First-principles data

distorted cubic TaN(100) without adsorbates, surface Ta atom (bonded to 5 N, and to O of the adsorbate; 0.3 Å below the adsorbate-free surface's top heavy atom; one of 2 alike) beside intact adsorbed MoO2Cl2, adsorption density 0.65 nm⁻² by r2SCAN ΔSCF on r2SCAN+rVV10 geometries (remark: its lab check passed, but had no case like this; the thin slab distorts; the surface is metastable, as it has a lower form; the slab is probably too thin, so it may be 0.4 eV off) -> ΔBE(Ta 4f7/2) vs. the substrate peak 0.27 eV, Ta 4f7/2 CLS in the initial-state approximation, relative to the substrate peak -0.23 eV, Ta 4f7/2 XPS shift due to final-state effects, measured from the substrate's own peak 0.50 eV